With LAK on r2SCAN geometries, we obtain for an O atom (bonded to 2 In and 1 Ga; to 3 In and 1 Ga without the defect; 3.57 Å from the defect) at an O vacancy (charge 0; the missing O was bonded to 1 In, 1 Ga and 1 Zn; nearest metals Zn at 1.3 Å, Ga at 2.0 Å, In at 2.4 Å, Ga at 3.2 Å and Ga at 3.5 Å) in a-InGaZnO4 obtained at a quenching rate of 270 K ps⁻¹ (remark: such values missed their lab check; a learned potential made the glass) a ¹⁷O quadrupole coupling constant (C_Q) of 4.41 MHz.
Calculations on an O atom (bonded to 3 Ga at 1.84 to 1.92 Å) (the highest in coupling of 3 such) in amorphous-phase Ga2O3 (sample 4, generated by quenching, no defect introduced) with r2SCAN with semicore states (remark: such values missed their lab check; a learned potential made the glass) yield a ¹⁷O quadrupole coupling constant (C_Q) of 6.17 MHz.
Calculations on an O atom (bonded to 2 In and 2 Zn; 3.89 Å from the defect) at interstitial H (charge +1; as a hydroxyl; nearest metals In at 2.5 Å, In at 2.7 Å, In at 2.7 Å, Zn at 2.8 Å and Zn at 2.9 Å) in a-InZnO (In:Zn = 1:1) with LAK on r2SCAN geometries (remark: such values missed their lab check; a learned potential made the glass; includes a lasting rearrangement of the glass) yield a ¹⁷O quadrupole coupling constant (C_Q) of 0.87 MHz.
With LAK on r2SCAN geometries, we obtain for an O atom (bonded to 2 In and 1 Zn at 1.98 to 2.09 Å) in a-InGaZnO (In:Ga:Zn = 4:1:1) (sample 1, generated by quenching, no defect introduced) (remark: such values missed their lab check; a learned potential made the glass) a ¹⁷O quadrupole coupling constant (C_Q) of 5.73 MHz.
Calculations on an O atom (bonded to 2 Ga and 1 Zn at 1.84 to 1.90 Å) in amorphous In-Ga-Zn oxide (In:Ga:Zn = 1:3:6) (defect-free, quenched sample 3) with r2SCAN meta-GGA (remark: such values missed their lab check; a learned potential made the glass) yield a ¹⁷O quadrupole coupling constant (C_Q) of 5.50 MHz and an asymmetry parameter η of the electric field gradient tensor of 0.46.
With r2SCAN meta-GGA, we obtain for an O atom (bonded to 3 In; 2.96 Å from the defect) at interstitial H (charge -1; as H on metal; nearest metals In at 1.7 Å, Ga at 2.9 Å, In at 3.0 Å, In at 3.4 Å and In at 3.4 Å) in a-InGaZnO (In:Ga:Zn = 3:1:2) (remark: such values missed their lab check; a learned potential made the glass; usually not the lowest form at this charge) a ¹⁷O quadrupole coupling constant (C_Q) of 6.26 MHz and an asymmetry parameter η of the electric field gradient tensor of 0.44.
Calculations on an O atom (bonded to 3 In and 1 Ga at 1.93 to 2.45 Å) in a-InGaO (In:Ga = 2:1) (sample 2, generated by quenching, no defect introduced) with r2SCAN meta-GGA (remark: such values missed their lab check; a learned potential made the glass) yield a ¹⁷O quadrupole coupling constant (C_Q) of 3.50 MHz and an asymmetry parameter η of the electric field gradient tensor of 0.27.
With r2SCAN meta-GGA, we obtain for an O atom (bonded to 2 In and 1 Ga; 2.58 Å from the defect) at an O vacancy holding one H (charge +1; as H on metal; the missing O was bonded to 4 In; nearest metals In at 2.0 Å, In at 2.4 Å, In at 2.5 Å, In at 2.6 Å and In at 3.2 Å) in a-InGaO (In:Ga = 3:1) (remark: such values missed their lab check; a learned potential made the glass) a ¹⁷O quadrupole coupling constant (C_Q) of 5.66 MHz and an asymmetry parameter η of the electric field gradient tensor of 0.04.
Calculations on an O atom (bonded to 1 Ga and 2 Zn at 1.82 to 2.05 Å) in a-InGaZnO (In:Ga:Zn = 1:3:2) (sample 3, generated by quenching, no defect introduced) with LAK on r2SCAN geometries (remark: such values missed their lab check; a learned potential made the glass) yield a ¹⁷O quadrupole coupling constant (C_Q) of 4.33 MHz.
Calculations on an O atom (bonded to 1 In, 1 Ga and 2 Zn; 3.74 Å from the defect) at interstitial H (charge +1; as a hydroxyl; nearest metals Ga at 2.5 Å, In at 2.7 Å, In at 3.0 Å, In at 3.3 Å and Zn at 3.5 Å) in a-InGaZnO (In:Ga:Zn = 2:1:1) with LAK on r2SCAN geometries (remark: such values missed their lab check; a learned potential made the glass) yield a ¹⁷O quadrupole coupling constant (C_Q) of -2.24 MHz.
With r2SCAN meta-GGA, we obtain for an O atom (bonded to 1 In, 1 Ga and 1 Zn at 1.82 to 2.13 Å) in amorphous In-Ga-Zn oxide (In:Ga:Zn = 2:1:2) (defect-free, quenched sample 2) (remark: such values missed their lab check; a learned potential made the glass) a ¹⁷O quadrupole coupling constant (C_Q) of 5.17 MHz and an asymmetry parameter η of the electric field gradient tensor of 0.52.
Calculations on an O atom (bonded to 1 Ga and 2 Zn; to 1 In, 1 Ga and 2 Zn without the defect; 3.30 Å from the defect) at interstitial H (charge +1; as a hydroxyl; nearest metals Zn at 2.3 Å, Zn at 2.4 Å, In at 2.7 Å, In at 2.8 Å and Ga at 2.9 Å) in amorphous In-Ga-Zn oxide (In:Ga:Zn = 4:2:3) with r2SCAN meta-GGA (remark: such values missed their lab check; a learned potential made the glass; the structure isn't a minimum in HSE06; includes a lasting rearrangement of the glass) yield a ¹⁷O quadrupole coupling constant (C_Q) of 4.35 MHz and an asymmetry parameter η of the electric field gradient tensor of 0.56.
Calculations on an O atom (bonded to 1 In, 1 Ga and 2 Zn at 1.84 to 2.24 Å) in amorphous In-Ga-Zn oxide (In:Ga:Zn = 1:1:4) (defect-free, quenched sample 1) with HSE06 on r2SCAN geometries (remark: such values missed their lab check; a learned potential made the glass) yield a ¹⁷O quadrupole coupling constant (C_Q) of -1.94 MHz.